{"formula": "amorphous In-Ga oxide (In:Ga = 1:2)", "case": "In atom (bonded to 6 O; 2.52 Å from the defect) at interstitial H (charge +1; as a hydroxyl; nearest metals Ga at 2.3 Å, In at 2.5 Å, In at 2.5 Å, Ga at 2.7 Å and Ga at 2.9 Å)", "xc": "HSE06 on r²SCAN geometries", "remark": "such values missed their lab check, which had only other elements; a learned potential made the glass", "¹¹⁵In nuclear quadrupole coupling constant (C_Q) [MHz]": 248}
{"formula": "otherwise H-covered Si(110)", "case": "band of the bend of SiH bonded to three Si (the higher in wavenumber of 2 such; one mode per cell) at the reacting site after the step Si2H5* → SiH* + SiH4(g) (at two bonded surface atoms (Si-Si2H5 and Si-H)), 1.3 nm² cell", "xc": "rev-vdW-DF2", "remark": "not checked against measurements; the product may have lower forms", "out-of-plane IR intensity per cell [km/mol]": 0.1}
{"formula": "gadolinium-doped wurtzite GaN (8.33% of cation sites)", "case": "(0001) epitaxial film, biaxial strain of 0%, alloy modelled by one Ga₄₄Gd₄N₄₈ SQS, spatially uniform P reversal passing through hexagonal BN-like layers", "xc": "r2SCAN", "remark": "the same calculation in r2SCAN+rVV10 missed its lab check; real films switch at far lower fields", "intrinsic coercive field for forward switching, from the steepest slope of the energy path [MV/cm]": 41.0, "homogeneous-switching coercive field from the path's steepest slope, backward [MV/cm]": 40.9}
{"formula": "intermediate in the aqueous cleavage of the Si-H bond of Si(SiH3)(NH2)(OH)-H (a cluster model of silicon with nitrogen) by water", "case": "3 further explicit waters, in pure water, associative path; at this point: adduct", "xc": "B3LYP-D4/C-PCM", "interatomic distance r(Si-H) for the bond to the departing group [Å]": 1.486}
{"formula": "Ta(NH)I₂* decomposition to TaI₂* and NH* over the N-terminated (101̄1) facet of epsilon-TaN", "xc": "harmonic transition-state theory on r²SCAN+rVV10//rev-vdW-DF2", "remark": "the same calculation in rev-vdW-DF2 missed its lab check on barriers; the saddle has no imaginary mode on a rigid slab", "log10 of the rate constant of the forward reaction in s⁻¹ at 200 °C": 1.1, "log10 of the rate constant of the forward reaction in s⁻¹ at 300 °C": 3.1, "log10 of the rate constant of the forward reaction in s⁻¹ at 400 °C": 4.5, "log10 kb (s⁻¹ per site, unit coverages) at 300 °C": 7.5}
{"formula": "isolated neutral Mn–Cs atom pair", "case": "lowest state identified, atoms colliding head-on, vs. initial relative kinetic energy", "xc": "scalar-relativistic MP2", "remark": "not checked against measurements; far from CCSD(T), as second order isn't enough", "distance of closest approach at 30 eV [Å]": 1.404}
{"formula": "the reaction RuO2* → RuO* + O* on Ru/Si-terminated CsCl-type RuSi(110)", "xc": "harmonic transition-state theory on rev-vdW-DF2", "remark": "this method missed its lab check on barriers; the barrier may be too low, as DFT didn't follow the whole path; the barrier may be far too high, as the path may not begin at the reactant's lowest pose", "log10 kb (s⁻¹ per site, unit coverages) at 300 °C": 5.4, "log10 of the probability of reaction per surface impingement from the gas at 300 °C": 0.0}
{"formula": "zinc-blende InP", "sg": "F-43m", "case": "Sc on In's site, neutral", "xc": "HSE06 (partly with r²SCAN force constants) + T-matrix and Boltzmann transport", "remark": "the same calculation in r2SCAN missed its lab check", "κL at 300 K with 1 × 10¹⁷ defects/cm³ [W/(m K)]": 71.5, "κL at 300 K with 1 × 10¹⁸ defects/cm³ [W/(m K)]": 70.0, "lattice heat conductivity for 1 × 10¹⁹ defects per cubic centimeter at 300 K [W/(m K)]": 58.9, "phononic thermal conductivity at 300 K with 1 × 10²⁰ defects per cubic centimeter [W/(m K)]": 30.3, "lattice thermal conductivity κL (300 K, 1e21 defects/cm³) [W/(m K)]": 11.9}
{"formula": "amorphous ternary oxide containing indium and gallium in a mole ratio of 1 to 1", "case": "Ga atom (bonded to 4 O; to 5 O without the defect; 3.30 Å from the defect) at interstitial H (charge -1; as a hydroxyl; nearest metals Ga at 2.5 Å, In at 2.7 Å, Ga at 2.8 Å, In at 3.1 Å and Ga at 3.3 Å)", "xc": "HSE06 on r²SCAN geometries", "remark": "such values missed their lab check; a learned potential made the glass; it may ionize in a larger cell; metals trap two of the electrons, and in HSE06 such forms are almost never as stable as charge +1; includes a lasting rearrangement of the glass", "⁷¹Ga QCC (C_Q) [MHz]": -16.6}
{"formula": "gaseous PH(NEt2)", "case": "name: (diethylamido)hydridophosphorus", "xc": "ωB97M-V//ωB97X-D3(BJ)", "remark": "not checked against measurements", "adiabatic electron affinity [eV]": 0.74}
{"formula": "α-quartz SiO₂", "case": "defect pair of hydrogen at an interstitial site and fluorine at an interstitial site (Hᵢ–Fᵢ), charge +1, spin 1/2, about C1 symmetry, nucleus: O with 2 Si at 1.62 Å, 2.86 Å from the atom with the most spin", "xc": "PBEsol on HSE06 geometries", "remark": "HSE06, which gave the structure, may spread the hole too far", "isotropic hyperfine parameter a for ¹⁷O [MHz]": -4.91, "anisotropic ¹⁷O hyperfine coupling constant b (A∥ = a + 2b) [MHz]": -4.32, "¹⁷O quadrupole coupling constant [MHz]": -5.03, "Voronoi spin population of the atom [electrons]": 0.026}
{"formula": "a bilayer of α-In2Se3 (fourfold side down) on α-In2Se3 (fourfold side up) midway between AcBbA BcCaB and AcBbA CaAbC stacking", "case": "at +4% biaxial strain, sites lettered from the bottom, anions in capitals", "xc": "rev-vdW-DF2", "remark": "not checked against measurements; sensitive to the choice of valence shells", "E − E(AcBbA BcCaB) [meV per unit cell]": 27.43, "distance from the top atomic plane of the lower layer to the bottom atomic plane of the upper layer [Å]": 3.112}
{"formula": "Al", "sg": "Fm3̄m", "case": "F in an interstitial site at the intrinsic (111) stacking fault", "xc": "r²SCAN (VASP)", "net atomic charge of F from Bader analysis, lowest-energy site in the fault [e]": -1.1, "distance from F to its nearest Al neighbour at the most energetically favourable site in the fault [Å]": 1.993, "net atomic charge of F from Bader analysis, far from the fault [e]": -1.1, "smallest fluorine–aluminum separation well away from the fault [Å]": 1.996, "V_rel (far from the fault) [Å3]": 13.2}
{"formula": "low-density a-InGaZnO₄ model with ρ = 5.53 g·cm⁻³", "case": "In atom (bonded to 4 O; 3.16 Å from the defect) at an O vacancy (charge +2; the missing O was bonded to 1 In, 1 Ga and 1 Zn; nearest metals Zn at 2.4 Å, In at 2.5 Å, Ga at 2.7 Å, Zn at 3.0 Å and In at 3.2 Å)", "xc": "r2SCAN", "remark": "not checked against measurements; a learned potential made the glass; without the cell's charged background, about 0.2 eV higher per unit of positive charge; with the core hole its sign may differ", "initial-state In 1s core-level shift (CLS) from the mean In binding energy in the defect-free film [eV]": 0.23, "In 1s binding energy shift in the initial-state approximation, relative to the same atom without the defect [eV]": -0.02}
{"formula": "surface reaction CH₃CNCH₃_ads → CH₃CNCH₂_ads + H_ads on IrAl(110), Al/Ir termination", "xc": "RPBE//rev-vdW-DF2", "remark": "not checked against measurements", "ΔE_rxn (species adsorbed separately) [eV]": 0.60}
{"formula": "gas-phase dissociative ionization e⁻ + HfI(NMe2) → Hf(NMe2)⁺ + I + 2 e⁻", "xc": "ωB97M-V//ωB97X-D3(BJ)", "remark": "not checked against measurements", "thermochemical threshold Eth(0 K) [eV]": 9.47}
{"formula": "gas-phase reaction C6H5NH2 + cyclo[OSiH2OSiH2OSiH2] → C6H5NHSiH2OSiH2OSiH2OH", "case": "second reactant: a molecular model of a siloxane ring of three Si; surface modeled: silica", "xc": "ωB97M-V//ωB97X-D3(BJ)", "Eckart tunnelling correction κ for the highest-energy TS at 100 °C": 1, "Eckart tunnelling correction κ for the highest-energy TS at 200 °C": 1, "Eckart tunnelling correction κ for the highest-energy TS at 300 °C": 1, "Eckart tunnelling correction κ for the highest-energy TS at 400 °C": 1}
{"formula": "amorphous mixed oxide of indium, gallium and zinc in the atomic proportions 2:1:2", "case": "O atom (neighbours Zn at 1.95 Å (which has 4 O), Zn at 2.09 Å (4 O), In at 2.15 Å (5 O), Zn at 2.16 Å (4 O); 2.66 Å from the defect) at interstitial H (charge 0; as H on metal; nearest metals Zn at 1.7 Å, Ga at 3.0 Å, Zn at 3.4 Å, In at 3.4 Å and In at 3.5 Å)", "xc": "HSE06 on r²SCAN geometries", "remark": "a learned potential made the glass; the structure isn't a minimum in HSE06; this form is never the stable one in HSE06", "s-orbital spin population in the atom's PAW sphere [electrons]": 0.006, "p spin population ρp inside the atom's PAW sphere [electrons]": 0.091}
{"formula": "bare α-Al₂O₃ (0001) substrate", "case": "O atom (bonded to H and C; donating an H bond to O) of intact adsorbed hexafluoroacetylacetone (enol), areal coverage of 0.73 per square nanometer", "xc": "HSE06 ΔSCF on r²SCAN+rVV10 geometries", "remark": "not checked against measurements; at best metastable, as a reacted form is lower; a bond of the surface opens", "core-level O 1s binding-energy shift (relative to O bonded to H and C in gaseous Hhfac) [eV]": -1.73}
{"formula": "Rh(C2H4)2Cp adsorbed on Rh(111) precovered with 3.8 NH per nm²", "case": "supercell area of 1.57 nm²", "xc": "RPBE//rev-vdW-DF2", "remark": "the same calculation in rev-vdW-DF2 missed its lab check on clean surfaces", "formation energy (against Rh(C2H4)2Cp(g)) [eV]": 0.79, "ΔΔE_ads vs. clean surface (positive = weaker binding) [eV]": 0.52}
{"formula": "wurtzite-type AlN with calcium substituted on 12.5% and zirconium on 12.5% of the cation sites", "case": "stress-free, single Al₃₆Ca₆Zr₆N₄₈ special quasirandom structure, collective polarization reversal through the hexagonal-BN-like intermediate", "xc": "LDA", "remark": "not checked against measurements", "barrier height for polarization switching [meV per formula unit]": 125.6, "ΔE(reversed − initial), same dopant site occupancy [meV per formula unit]": -10.1, "half the switched polarization along c [μC/cm2]": 114.9}
{"formula": "O_i point defect near the interface of a-Al₂O₃ on a-InGa₃Zn₂O₈", "case": "0.9 Å into the amorphous InGa3Zn2O8 from interface 2, bonded to 1 Al + 1 Ga + 1 O at charge +2, bonded to 1 Ga + 1 In + 1 Zn at charge -2", "xc": "HSE06", "remark": "one site in one model; a metastable level; the glass itself may hold the carrier; includes a wider rearrangement of the stack; the defect moves or rebonds away from this site; not converged with the cell's size; its depth differs with its charge; this method missed its lab check", "0/-1 CTL referenced to the VBM of amorphous InGa₃Zn₂O₈ [eV]": 2.04, "separation between the amorphous InGa₃Zn₂O₈ conduction-band edge and the 0/-1 trap level, EC − Et [eV]": 0.82, "0/-1 CTL referenced to the VBM of amorphous Al₂O₃ [eV]": 1.66, "separation between the amorphous Al₂O₃ conduction-band edge and the 0/-1 trap level, EC − Et [eV]": 3.78}
{"formula": "lutetium-doped wurtzite AlN (8.33% of cation sites)", "case": "(0001) epitaxial film, biaxial strain of +3%, alloy modelled by one Al₄₄Lu₄N₄₈ SQS, spatially uniform P reversal passing through hexagonal BN-like layers", "xc": "r2SCAN", "remark": "the same calculation in r2SCAN+rVV10 missed its lab check; real films switch at far lower fields", "intrinsic coercive field for forward switching, from the steepest slope of the energy path [MV/cm]": 22.8, "homogeneous-switching coercive field from the path's steepest slope, backward [MV/cm]": 22.7}
{"formula": "atomic F adsorbed on hydroxylated hexagonal La2O3(0001), with 10.0 OH per nm²", "case": "coverage 0.83 per nm²", "xc": "r²SCAN+rVV10", "remark": "one of several forms of this termination; the surface is metastable, as it has a lower form", "minimum F-La distance between adsorbate F and surface La [Å]": 2.38, "shortest donor-H-to-acceptor distance in O-H···F hydrogen bonds from the surface [Å]": 1.90}
{"formula": "Ga₂O₃ in the amorphous state", "case": "O atom (bonded to 3 Ga at 1.82 to 1.97 Å), defect-free quenched configuration #3", "xc": "HSE06 on r²SCAN geometries", "remark": "such values missed their lab check; a learned potential made the glass", "¹⁷O quadrupole coupling C_Q (eQV_zz/h) [MHz]": 5.44}
{"formula": "amorphous In-Zn oxide (In:Zn = 1:1)", "case": "O atom (neighbours Zn at 1.92 Å (which has 4 O), In at 2.18 Å (6 O), In at 2.23 Å (5 O), In at 2.38 Å (3 O); 3.76 Å from the defect) at an O vacancy (charge 0; the missing O was bonded to 2 In and 1 Zn; nearest metals In at 1.7 Å, Zn at 2.0 Å, In at 2.2 Å, In at 3.1 Å and Zn at 3.8 Å), 1 eV broadening, energy scale calibrated to ZnO's measured peak", "xc": "r²SCAN with a full core hole", "remark": "not checked against measurements; a learned potential made the glass", "absolute height of the 1st of 4 peaks in the oxygen K-edge absorption spectrum [Mb]": 1.06, "cross section at the 2nd of 4 maxima in the O K-edge NEXAFS [Mb]": 0.85, "maximum cross-section of the 3rd of 4 peaks in the O K-edge absorption spectrum [Mb]": 0.61, "oxygen K-edge X-ray absorption cross section at peak 4 of 4 [Mb]": 0.52}
{"formula": "Al₃Ni₂", "sg": "P3̄m1", "case": "aluminum vacancy defect (Vac_Al), Al site, Wyckoff position 2d", "xc": "RPBE + dilute-defect thermodynamics", "remark": "not checked against measurements", "effective defect formation energy in the stoichiometric compound at low temperature [eV]": 2.61}
{"formula": "Mo(110)-(2×1) with 0.5 ML of O in threefold hollow sites", "case": "surface O atom (bonded to 3 Mo, and to W of the adsorbate; 0.1 Å above the adsorbate-free surface's top heavy atom) beside intact adsorbed WF6, areal coverage of 0.89 per square nanometer", "xc": "r²SCAN ΔSCF on r²SCAN+rVV10 geometries", "remark": "its lab check passed, but had no case like this", "O 1s binding energy (referenced to the Fermi level, calibrated to one measured line) [eV]": 531.27}
{"formula": "the reaction TiCp(NH)Cl* → Ti(HCl)CpN* on N/Ti-terminated TiN(100)", "xc": "optB88-vdW//rev-vdW-DF2", "remark": "this method puts whole depositions too far uphill", "ΔE_rxn (species adsorbed separately) [eV]": 6.48}
{"formula": "decomposition Rh(CH₂CHCH₂)* → Rh(CH₂CCH₂)* + H* over MnP-structured RhSi (011), Si termination, axes b < a < c", "xc": "RPBE//rev-vdW-DF2", "remark": "this method puts whole depositions too far uphill", "ΔE_rxn (species adsorbed separately) [eV]": 0.92}
{"formula": "the gas-phase dissociative electron attachment e⁻ + MoO(NH2)2 → Mo(NH2)2⁻ + O", "xc": "r²SCAN-D4//ωB97X-D3(BJ)", "remark": "not checked against measurements; a ground state's spin is unsure", "thermochemical threshold Eth(0 K) [eV]": 6.31}
{"formula": "amorphous In-Ga-Zn oxide (In:Ga:Zn = 5:1:6)", "case": "O atom (bonded to 1 In and 2 Zn; 3.60 Å from the defect) at interstitial H (charge -1; as H on metal; nearest metals In at 1.9 Å, In at 2.0 Å, In at 2.2 Å, Zn at 2.9 Å and In at 3.5 Å)", "xc": "r2SCAN", "remark": "not checked against measurements; a learned potential made the glass; usually not the lowest form at this charge; includes a lasting rearrangement of the glass; without the cell's charged background, about 0.2 eV higher per unit of positive charge; with the core hole its sign may differ", "initial-state O 1s core-level shift (CLS) from the mean O binding energy in the defect-free film [eV]": -0.24, "O 1s binding energy shift in the initial-state approximation, relative to the same atom without the defect [eV]": 0.15}